First-principles data

Compound, System, Functional, Remark, "Y 3d ΔBE (initial state, defective minus perfect crystal, 2-atom average at 2.9 Å from the defect center) [eV]", Initial-state Y 3d core-level shift ΔE_B with respect to the perfect crystal for the atom at 3.9 Å from the defect centre [eV], Initial-state Y 3d core-level shift ΔE_B with respect to the perfect crystal for the atom at 4.2 Å from the defect centre [eV], Initial-state Y 3d core-level shift ΔE_B with respect to the perfect crystal for the atom at 4.6 Å from the defect centre [eV]
cubic Y₂O₃, "Al_{Y}–Zr_{Y} complex, charge +1, on the Y site with 6 O at 2.28 Å and the Y site with 6 O at 2.25 to 2.33 Å", r2SCAN meta-GGA, "such values missed their lab check, which had only other elements", 0.41, 0.61, 0.43, 0.35